Calculated properties

Q: What does scalar-relativistic r2SCAN give for a single gas-phase pair of neutral B and Cu atoms (lowest electronic state found, positive if the Cu end is positive)?
A: The dipole moment with the atoms 1.4 Å apart is 1.37 D, the dipole moment with the atoms 1.5 Å apart is 1.10 D and the dipole moment with the atoms 1.6 Å apart is 1.27 D.

Task: estimate the CCSD(T)//ωB97X-D3(BJ) result for the gas-phase dissociation NH2Cl → NH2 + Cl (remark: not checked against measurements).
Answer: dissociation energy at 0 K 2.51 eV